interstitial H near the interface of amorphous SiO2 on β-Ga2O3(010), 0.6 Å into the amorphous SiO2 from interface 2, bonded to 1 O at charge +1, bonded to 1 Ga at charge -1
functional: HSE06
remark: one site in one model; one charge is only metastable; this method missed its lab check
ε(+1/0) − E<sub>VBM</sub>(β-Ga<sub>2</sub>O<sub>3</sub>): 6.29 eV
transition level below conduction band of β-Ga2O3 (+1/0): -2.09 eV
(+1/0) charge transition level above the a-SiO<sub>2</sub> VBM: 6.04 eV
CTL (+1/0) depth below the a-SiO<sub>2</sub> CBM: 1.43 eV